Task: estimate the PBEsol ΔSCF on r2SCAN+rVV10 geometries result for a C atom (bonded to 3 H, and to Al of the surface) of intact adsorbed InMe3 on clean amorphous Al2O3 surface (coverage 0.90 × 10¹⁴ cm⁻²) (remark: its lab check passed, but had no case like this; one small patch, and a learned potential made the glass; partly dissociated, with a bond stretched by over 18%; at best metastable, as a reacted form is lower).
Answer: core-level C 1s binding energy (from the vacuum level of the adsorbate-free surface, calibrated to one measured line) 289.35 eV

Q: What does DFT (r2SCAN) give for a Zn atom (bonded to 4 O; 3.43 Å from the defect) at an O vacancy holding one H (charge +1; as H on metal; the missing O was bonded to 2 Ga and 1 Zn; nearest metals Ga at 1.8 Å, Ga at 1.9 Å, Zn at 2.6 Å, Zn at 2.9 Å and Ga at 3.3 Å) in amorphous Ga-Zn-O with Ga:Zn = 1:1 (remark: not checked against measurements; a learned potential made the glass; without the cell's charged background, about 0.2 eV higher per unit of positive charge; with the core hole its sign may differ)?
A: The initial-state Zn 1s binding-energy shift (relative to its element's mean in the defect-free film) is 0.07 eV and the initial-state Zn 1s binding-energy shift (relative to the same atom without the defect) is -0.18 eV.

Task: estimate the r2SCAN+rVV10 result for the band of the Si-H stretch of SiH bonded to three Si (one mode per cell) at the reacting site after the step SiH3Cl(g) → SiH2Cl* + H* (at neighbouring atoms of two dimers in one row (bare Si and bare Ge)) on bare silicon (001) surface with a 2×1 reconstruction (computational cell 2.4 nm² in area) (remark: the product may have lower forms).
Answer: harmonic wavenumber 2152 cm-1, anharmonic wavenumber (Morse estimate) 2071 cm-1 and harmonic wavenumber with D in place of H 1548 cm-1

Q: What does optB88-vdW//rev-vdW-DF2 give for the reaction Si3H8* → SiH3SiH2* + SiH3* on Ru/Si-terminated CsCl-type RuSi(110) precovered with 2.1 tmm per nm² (0.97 nm² cell, tmm: trimethylenemethane) (remark: the same calculation in rev-vdW-DF2 missed its lab check on clean surfaces' barriers; the barrier may be far too high, as the path may not begin at the reactant's lowest pose; the layer rearranges into a higher form than its reference, and a lower one may exist; the clean surface was searched harder than the layer)?
A: The energy of the transition state less that on the clean surface, both relative to the gas is 0.93 eV.